Simulation summary

Formula, System, Theory, Remark, Distance from the attacked Al to the leaving O [Å], Distance from the attacked Al to the molecule's F [Å], Distance from the molecule's F to the transferred H [Å], Distance from the leaving O to the transferred H [Å]
a-MgAl₂O₄, "reaction Al-O + HF → Al-F + H-O of one molecule with one Al-O bond, product, at a typical 1.77 Å Al–O bond, attacked Al bonded to 4 O, leaving O to 1 Al and 3 Mg at 104°, 115° and 128° to the bond", r2SCAN+rVV10, a learned potential made the glass; other bonds change too; the molecule falls apart with no barrier; the attacked bond doesn't fully break, 1.91, 2.14, 1.93, 0.97